DFT results

| compound | method | shortest bond from adsorbate Ir to surface Ir [Å] | shortest bond from adsorbate C to surface Ir [Å] | shortest bond from adsorbate H to surface Ir [Å] | longest C-C bond length within the adsorbate [Å] | longest Ir-C bond length within the adsorbate [Å] | longest C-H bond length within the adsorbate [Å] |
|---|---|---|---|---|---|---|---|
| Ir(cyclo[CCH2CH2CHCHCH2CH2CH])(EtCp) adsorbed on Ir(211) | rev-vdW-DF2 | 2.64 | 2.07 | 1.85 | 1.55 | 2.19 | 1.17 |